Simulation summary

Within DFT (r2SCAN), an In atom (neighbours O at 2.10, 2.13, 2.15, 2.24 and 2.32 Å; nearest metal Ga at 3.04 Å; 2.23 Å from the defect) with the most spin in its sphere at an O vacancy (charge +1; the missing O was bonded to 2 In and 2 Zn; nearest metals Zn at 2.2 Å, In at 2.2 Å, In at 2.3 Å, Zn at 2.5 Å and Zn at 3.5 Å) in non-crystalline In–Ga–Zn oxide with [In]:[Ga]:[Zn] = 2:1:1 (remark: not checked against measurements; a learned potential made the glass; it may ionize in a larger cell; this method's Ga and In couplings were 30 to 70% too small in two measured radicals; the isotropic part lacks core polarization; this form is never the stable one in HSE06) is found to have an isotropic ¹¹⁵In hyperfine coupling of 1290 MHz, a principal ¹¹⁵In hyperfine value (smallest in size) of 1263 MHz, a principal ¹¹⁵In hyperfine value (middle in size) of 1264 MHz and a principal ¹¹⁵In hyperfine value (largest in size) of 1345 MHz.

An In atom (neighbours O at 2.09, 2.14 and 2.17 Å; H at 2.25 Å; nearest metal Zn at 2.79 Å; 1.63 Å from the defect) with the most spin in its sphere at an O vacancy holding one H (charge 0; as H on metal; the missing O was bonded to 1 In and 3 Zn; nearest metals In at 1.6 Å, Zn at 2.2 Å, Zn at 2.3 Å, Zn at 3.0 Å and In at 3.2 Å) in amorphous InGaZnO₄ was studied in DFT (r2SCAN) (remark: not checked against measurements; a learned potential made the glass; it may ionize in a larger cell; this method's Ga and In couplings were 30 to 70% too small in two measured radicals; the isotropic part lacks core polarization; this form is never the stable one in HSE06), where its isotropic ¹¹⁵In hyperfine coupling equals 4147 MHz, its principal ¹¹⁵In hyperfine value (smallest in size) equals 4079 MHz, its principal ¹¹⁵In hyperfine value (middle in size) equals 4085 MHz and its principal ¹¹⁵In hyperfine value (largest in size) equals 4278 MHz.

An In atom (neighbours O at 2.08, 2.09, 2.18, 2.27, 2.27 and 2.27 Å; H at 2.35 Å; nearest metal In at 3.16 Å; 2.35 Å from the defect) at interstitial H (charge 0; as H on metal; nearest metals In at 2.3 Å, Ga at 2.3 Å, In at 2.4 Å, Ga at 2.4 Å and Ga at 2.9 Å) in non-crystalline In–Ga–Zn oxide with [In]:[Ga]:[Zn] = 2:2:1 was studied in HSE06 on r²SCAN geometries (remark: a learned potential made the glass; this method's Ga and In couplings were 30 to 70% too small in two measured radicals; the isotropic part lacks core polarization; this form is never the stable one in HSE06), where its isotropic ¹¹⁵In hyperfine coupling equals -132 MHz, its principal ¹¹⁵In hyperfine value (smallest in size) equals -128 MHz, its principal ¹¹⁵In hyperfine value (middle in size) equals -133 MHz and its principal ¹¹⁵In hyperfine value (largest in size) equals -135 MHz.

Within LAK on r²SCAN geometries, an In atom (neighbours O at 2.05, 2.12, 2.22 and 2.34 Å; nearest metal In at 3.24 Å; 3.77 Å from the defect) with the most spin in its sphere at an O vacancy holding one H (charge 0; as H on metal; the missing O was bonded to 3 In and 1 Zn; nearest metals Zn at 2.1 Å, In at 2.1 Å, In at 2.2 Å, In at 2.4 Å and In at 3.4 Å) in amorphous In-Zn oxide (In:Zn = 5:1) (remark: not checked against measurements; a learned potential made the glass; it may ionize in a larger cell; the isotropic part lacks core polarization; this form is never the stable one in HSE06) is found to have an isotropic ¹¹⁵In hyperfine coupling of 4354 MHz, a principal ¹¹⁵In hyperfine value (smallest in size) of 4255 MHz, a principal ¹¹⁵In hyperfine value (middle in size) of 4261 MHz and a principal ¹¹⁵In hyperfine value (largest in size) of 4546 MHz.

Within DFT (r2SCAN), an In atom (neighbours O at 2.07, 2.11, 2.11, 2.14 and 2.44 Å; nearest metal Zn at 2.93 Å; 4.7 Å from the defect) at an O vacancy (charge +1; the missing O was bonded to 2 In and 1 Zn; nearest metals Zn at 1.8 Å, In at 2.2 Å, In at 2.3 Å, Zn at 3.2 Å and Zn at 3.3 Å) in amorphous indium-zinc oxide (1:3 In:Zn) (remark: not checked against measurements; a learned potential made the glass; it may ionize in a larger cell; this method's Ga and In couplings were 30 to 70% too small in two measured radicals; the isotropic part lacks core polarization; this form is never the stable one in HSE06) is found to have an isotropic ¹¹⁵In hyperfine coupling of 195 MHz, a principal ¹¹⁵In hyperfine value (smallest in size) of 191 MHz, a principal ¹¹⁵In hyperfine value (middle in size) of 191 MHz and a principal ¹¹⁵In hyperfine value (largest in size) of 203 MHz.

An In atom (neighbours O at 2.07, 2.09, 2.14, 2.25 and 2.29 Å; nearest metal Ga at 3.02 Å; 5.42 Å from the defect) at an O vacancy (charge +1; the missing O was bonded to 2 In, 1 Ga and 1 Zn; nearest metals Ga at 1.8 Å, Zn at 1.9 Å, In at 2.7 Å, In at 2.7 Å and Zn at 3.3 Å) in non-crystalline In–Ga–Zn oxide with [In]:[Ga]:[Zn] = 2:1:2 was studied in LAK on r²SCAN geometries (remark: not checked against measurements; a learned potential made the glass; the isotropic part lacks core polarization; this form is never the stable one in HSE06), where its isotropic ¹¹⁵In hyperfine coupling equals 28.3 MHz, its principal ¹¹⁵In hyperfine value (smallest in size) equals 27.7 MHz, its principal ¹¹⁵In hyperfine value (middle in size) equals 28.2 MHz and its principal ¹¹⁵In hyperfine value (largest in size) equals 29.1 MHz.

An In atom (neighbours O at 2.12, 2.13 and 2.14 Å; nearest metal In at 3.14 Å; 1.74 Å from the defect) with the most spin in its sphere at an O vacancy (charge +1; the missing O was bonded to 1 In and 2 Ga; nearest metals In at 1.7 Å, Ga at 2.0 Å, Ga at 2.0 Å, Ga at 3.6 Å and Ga at 3.8 Å) in non-crystalline In–Ga–Zn oxide with [In]:[Ga]:[Zn] = 1:2:1 was studied in DFT (r2SCAN) (remark: not checked against measurements; a learned potential made the glass; this method's Ga and In couplings were 30 to 70% too small in two measured radicals; the isotropic part lacks core polarization; this form is never the stable one in HSE06), where its isotropic ¹¹⁵In hyperfine coupling equals 5814 MHz, its principal ¹¹⁵In hyperfine value (smallest in size) equals 5719 MHz, its principal ¹¹⁵In hyperfine value (middle in size) equals 5723 MHz and its principal ¹¹⁵In hyperfine value (largest in size) equals 5999 MHz.

An In atom (neighbours O at 2.05, 2.10, 2.11, 2.19 and 2.21 Å; nearest metal Zn at 2.98 Å; 5.01 Å from the defect) at an O vacancy holding one H (charge 0; as H on metal; the missing O was bonded to 3 In and 1 Ga; nearest metals In at 2.0 Å, Ga at 2.1 Å, In at 2.2 Å, In at 2.3 Å and Zn at 3.2 Å) in non-crystalline In–Ga–Zn oxide with [In]:[Ga]:[Zn] = 3:1:2 was studied in LAK on r²SCAN geometries (remark: not checked against measurements; a learned potential made the glass; it may ionize in a larger cell; the isotropic part lacks core polarization; this form is never the stable one in HSE06), where its isotropic ¹¹⁵In hyperfine coupling equals 56.6 MHz, its principal ¹¹⁵In hyperfine value (smallest in size) equals 54.5 MHz, its principal ¹¹⁵In hyperfine value (middle in size) equals 54.9 MHz and its principal ¹¹⁵In hyperfine value (largest in size) equals 60.4 MHz.

An In atom (neighbours O at 2.07, 2.09, 2.14, 2.14 and 2.23 Å; nearest metal Ga at 3.11 Å; 4.77 Å from the defect) at an O vacancy (charge +1; the missing O was bonded to 1 In, 1 Ga and 2 Zn; nearest metals Ga at 1.9 Å, Zn at 2.2 Å, Zn at 2.2 Å, In at 2.4 Å and In at 3.5 Å) in non-crystalline In–Ga–Zn oxide with [In]:[Ga]:[Zn] = 3:2:1 was studied in DFT (r2SCAN) (remark: not checked against measurements; a learned potential made the glass; it may ionize in a larger cell; this method's Ga and In couplings were 30 to 70% too small in two measured radicals; the isotropic part lacks core polarization; this form is never the stable one in HSE06), where its isotropic ¹¹⁵In hyperfine coupling equals 103 MHz, its principal ¹¹⁵In hyperfine value (smallest in size) equals 99.0 MHz, its principal ¹¹⁵In hyperfine value (middle in size) equals 100 MHz and its principal ¹¹⁵In hyperfine value (largest in size) equals 111 MHz.

Within LAK on r²SCAN geometries, an In atom (neighbours O at 2.07, 2.14, 2.18, 2.22, 2.31 and 2.32 Å; nearest metal Zn at 2.99 Å; 4.77 Å from the defect) at an O vacancy holding one H (charge 0; as H on metal; the missing O was bonded to 2 In and 2 Zn; nearest metals In at 1.9 Å, Zn at 2.0 Å, Zn at 2.2 Å, In at 2.7 Å and Zn at 3.5 Å) in non-crystalline In–Ga–Zn oxide with [In]:[Ga]:[Zn] = 1:1:2 (remark: not checked against measurements; a learned potential made the glass; the isotropic part lacks core polarization; this form is never the stable one in HSE06) is found to have an isotropic ¹¹⁵In hyperfine coupling of 47.1 MHz, a principal ¹¹⁵In hyperfine value (smallest in size) of 46.4 MHz, a principal ¹¹⁵In hyperfine value (middle in size) of 46.9 MHz and a principal ¹¹⁵In hyperfine value (largest in size) of 47.9 MHz.

An In atom (neighbours O at 2.04, 2.05, 2.05 and 2.09 Å; nearest metal Zn at 3.24 Å; 4.51 Å from the defect) at an O vacancy (charge +1; the missing O was bonded to 1 In, 1 Ga and 2 Zn; nearest metals Ga at 1.7 Å, Zn at 2.3 Å, In at 2.4 Å, Zn at 2.5 Å and Zn at 3.3 Å) in non-crystalline In–Ga–Zn oxide with [In]:[Ga]:[Zn] = 4:1:1 was studied in LAK on r²SCAN geometries (remark: not checked against measurements; a learned potential made the glass; it may ionize in a larger cell; the isotropic part lacks core polarization; this form is never the stable one in HSE06), where its isotropic ¹¹⁵In hyperfine coupling equals 41.6 MHz, its principal ¹¹⁵In hyperfine value (smallest in size) equals 40.1 MHz, its principal ¹¹⁵In hyperfine value (middle in size) equals 40.3 MHz and its principal ¹¹⁵In hyperfine value (largest in size) equals 44.4 MHz.

Within DFT (r2SCAN), an In atom (neighbours O at 2.08, 2.09, 2.10 and 2.18 Å; nearest metal Ga at 2.96 Å; 1.67 Å from the defect) with the most spin in its sphere at an O vacancy holding one H (charge 0; as H on metal; the missing O was bonded to 2 In and 2 Ga; nearest metals In at 1.7 Å, Zn at 1.8 Å, Ga at 2.2 Å, Ga at 3.2 Å and Ga at 3.6 Å) in amorphous In-Ga-Zn oxide (In:Ga:Zn = 2:3:1) (remark: not checked against measurements; a learned potential made the glass; it may ionize in a larger cell; this method's Ga and In couplings were 30 to 70% too small in two measured radicals; the isotropic part lacks core polarization; this form is never the stable one in HSE06) is found to have an isotropic ¹¹⁵In hyperfine coupling of 1650 MHz, a principal ¹¹⁵In hyperfine value (smallest in size) of 1578 MHz, a principal ¹¹⁵In hyperfine value (middle in size) of 1587 MHz and a principal ¹¹⁵In hyperfine value (largest in size) of 1785 MHz.

An In atom (neighbours O at 2.09, 2.12, 2.16, 2.19 and 2.29 Å; nearest metal Ga at 3.05 Å; 5.21 Å from the defect) at an O vacancy holding one H (charge 0; as H on metal; the missing O was bonded to 3 Ga; nearest metals Ga at 1.8 Å, Ga at 2.0 Å, Ga at 2.7 Å, Ga at 3.1 Å and Ga at 3.4 Å) in amorphous indium-gallium oxide (1:5 In:Ga) was studied in HSE06 on r²SCAN geometries (remark: not checked against measurements; a learned potential made the glass; this method's Ga and In couplings were 30 to 70% too small in two measured radicals; the isotropic part lacks core polarization; this form is never the stable one in HSE06), where its isotropic ¹¹⁵In hyperfine coupling equals 63.9 MHz, its principal ¹¹⁵In hyperfine value (smallest in size) equals 62.8 MHz, its principal ¹¹⁵In hyperfine value (middle in size) equals 63.4 MHz and its principal ¹¹⁵In hyperfine value (largest in size) equals 65.5 MHz.

An In atom (neighbours O at 2.07, 2.09, 2.14, 2.24 and 2.28 Å; nearest metal In at 3.23 Å; 2.23 Å from the defect) at an O vacancy holding one H (charge 0; as H on metal; the missing O was bonded to 1 In, 1 Ga and 2 Zn; nearest metals In at 1.7 Å, In at 2.2 Å, In at 2.3 Å, Zn at 2.9 Å and Ga at 3.4 Å) in non-crystalline In–Ga–Zn oxide with [In]:[Ga]:[Zn] = 4:2:3 was studied in DFT (r2SCAN) (remark: not checked against measurements; a learned potential made the glass; this method's Ga and In couplings were 30 to 70% too small in two measured radicals; the isotropic part lacks core polarization; this form is never the stable one in HSE06), where its isotropic ¹¹⁵In hyperfine coupling equals 50.1 MHz, its principal ¹¹⁵In hyperfine value (smallest in size) equals 38.6 MHz, its principal ¹¹⁵In hyperfine value (middle in size) equals 41.2 MHz and its principal ¹¹⁵In hyperfine value (largest in size) equals 70.5 MHz.

Within HSE06 on r²SCAN geometries, an In atom (neighbours O at 2.10, 2.15, 2.19, 2.23, 2.25 and 2.27 Å; nearest metal Ga at 2.99 Å; 4.2 Å from the defect) at an O vacancy (charge +1; the missing O was bonded to 4 In; nearest metals In at 2.1 Å, In at 2.1 Å, In at 2.4 Å, In at 2.4 Å and Ga at 3.8 Å) in amorphous In-Ga oxide (In:Ga = 2:1) (remark: not checked against measurements; a learned potential made the glass; it may ionize in a larger cell; this method's Ga and In couplings were 30 to 70% too small in two measured radicals; the isotropic part lacks core polarization) is found to have an isotropic ¹¹⁵In hyperfine coupling of 89.0 MHz, a principal ¹¹⁵In hyperfine value (smallest in size) of 86.0 MHz, a principal ¹¹⁵In hyperfine value (middle in size) of 87.0 MHz and a principal ¹¹⁵In hyperfine value (largest in size) of 95.0 MHz.

An In atom (neighbours O at 2.05, 2.08, 2.11, 2.19 and 2.27 Å; nearest metal Ga at 2.92 Å; 3.87 Å from the defect) at an O vacancy (charge +1; the missing O was bonded to 3 Ga; nearest metals Ga at 1.8 Å, Ga at 2.0 Å, Ga at 2.2 Å, Ga at 3.1 Å and Zn at 3.1 Å) in amorphous In-Ga-Zn oxide (In:Ga:Zn = 1:4:1) was studied in LAK on r²SCAN geometries (remark: not checked against measurements; a learned potential made the glass; it may ionize in a larger cell; the isotropic part lacks core polarization; this form is never the stable one in HSE06), where its isotropic ¹¹⁵In hyperfine coupling equals 171 MHz, its principal ¹¹⁵In hyperfine value (smallest in size) equals 168 MHz, its principal ¹¹⁵In hyperfine value (middle in size) equals 168 MHz and its principal ¹¹⁵In hyperfine value (largest in size) equals 175 MHz.